DFT results

Compound	Symmetry	System	Functional	Remark	Result
Pt4Ni	C2/m	-	SOGGA	doubtful: the average over energy may be far from the value at the Fermi level itself, and can even change the other way	N(E) within ~0.4 eV of E_F 1.463 states/eV per atom
TaVAl6	P4/mmm	Ge substituting for Al (next to 8 Al and 4 V), 8.33% Ge	SCAN	-	N(E) within ~0.4 eV of E_F 0.309 states/eV per atom
CGaMo2 MAX phase	P63/mmc	manganese replacing molybdenum (Mn_{Mo}), sublattice concentration 1/16	HSE12s	-	N(E) within ~0.4 eV of E_F 0.421 states/eV per atom; spin polarisation in the vicinity of the Fermi level -5.46 %; total spin moment per cell 3.427 Bohr magnetons; maximum site-projected spin moment 3.824 Bohr magnetons
monoclinic AgSb3Sn2	Cc	neutral silver antisite on the tin site (Ag_{Sn}) (site 2 of 2), calculated in a cell of 36 atoms	SG4	-	N(E) within ~0.4 eV of E_F 0.280 states/eV per atom
Ta10Ga6N	P-31m	Ge substituting for Ga, 1 in 12	hybrid DFT (HSE06)	doubtful: the average over energy may be far from the value at the Fermi level itself, and can even change the other way	N(E) within ~0.4 eV of E_F 0.278 states/eV per atom
tetragonal Ca2CuGe3Ni4	P-4m2	neutral nickel vacancy (V_{Ni}) (site 1 of 3), calculated in a cell of 30 atoms	DFT-PBEsol	-	N(E) within ~0.4 eV of E_F 0.596 states/eV per atom
orthorhombic PdPtSi	Pnma	neutral palladium antisite on the platinum site (Pd_{Pt}), calculated in a cell of 24 atoms	DFT (LDA)	-	N(E) within ~0.4 eV of E_F 0.193 states/eV per atom
monoclinic CaLa3O12Ti4	Pm	-	r2SCAN+D3(BJ)-ATM	-	N(E) within ~0.4 eV of E_F 0.397 states/eV per atom
La3CdO4	Pm-3m	P substituting for O (next to 6 La), 25% P	DFT (r2SCAN)	-	N(E) within ~0.4 eV of E_F 0.355 states/eV per atom
orthorhombic Ca5Ga2Mg	Fmmm	-	hybrid DFT (HSE06)	-	N(E) within ~0.4 eV of E_F 0.684 states/eV per atom
Mg4Au3Ga	P4/mmm	Sn substituting for Ga, 1 in 4	AM05	doubtful	N(E) within ~0.4 eV of E_F 0.283 states/eV per atom
monoclinic Au2Ge3Sr2	P21/m	-	hybrid DFT (HSE06)	-	N(E) within ~0.4 eV of E_F 0.264 states/eV per atom
HfPd2In	P4/mmm	neutral Hf-on-In antisite, 32-atom cell	HISS	-	N(E) within ~0.4 eV of E_F 0.324 states/eV per atom
orthorhombic Pd3PtSi4Zr2	C222	-	DFT (r2SCAN)	-	N(E) within ~0.4 eV of E_F 0.493 states/eV per atom; ΔH_mix relative to ZrPt2Si2 (I4/mmm) and ZrPd2Si2 (I4/mmm) -7.438 meV/atom
rhombohedral ordered Ta0.875Nb0.125C	R-3m	chlorine replacing carbon (Cl_{C}) (site 1 of 4), with 12.5% chlorine	HISS	-	N(E) within ~0.4 eV of E_F 0.239 states/eV per atom
monoclinic MgNi8Y3	Cm	-	DFT-PBEsol	doubtful: it relaxed to a cell whose proportions differ from the given one's by over 8%	N(E) within ~0.4 eV of E_F 0.795 states/eV per atom
Y4AgSeS2	P2/m	Br substituting for S (site 2 of 2), 1 in 8	r2SCAN+SOC	-	N(E) within ~0.4 eV of E_F 0.512 states/eV per atom
MnCo2Al	P4/mmm	neutral Co vacancy, 32-atom cell	DFT (r2SCAN)	-	N(E) within ~0.4 eV of E_F 0.616 states/eV per atom; spin polarisation in the vicinity of the Fermi level 10.94 %; total spin moment per cell 35.8 Bohr magnetons; maximum site-projected spin moment 3.291 Bohr magnetons
Zr2Ti3Al	P-62c	neutral Ti interstitial, 36-atom cell	DFT (r2SCAN)	-	N(E) within ~0.4 eV of E_F 1.029 states/eV per atom
tetragonal Al4IrSi2Y	P4/mmm	nickel replacing iridium (Ni_{Ir}), sublattice concentration 1/4	hybrid DFT (HSE06)	-	N(E) within ~0.4 eV of E_F 0.236 states/eV per atom
TiCo2P2	P-3m1	Fe substituting for Co, 16.7% Fe	vdW-DF2	-	N(E) within ~0.4 eV of E_F 0.891 states/eV per atom
Cr3Si-type NiV3	-	molybdenum replacing vanadium (Mo_{V}), sublattice concentration 1/24	hybrid DFT (HSE06)	-	N(E) within ~0.4 eV of E_F 0.837 states/eV per atom
TaTiRu6	Pmm2	-	r2SCAN+rVV10	-	N(E) within ~0.4 eV of E_F 0.999 states/eV per atom
monoclinic Al3NiPt	P21/m	-	DFT (LDA)	-	N(E) within ~0.4 eV of E_F 0.231 states/eV per atom